Al2InO6Sc (Cm, No. 8)
functional: r²SCAN
remark: doubtful: it includes the strain energy of another functional's geometry
energy of formation: -3.1 eV/atom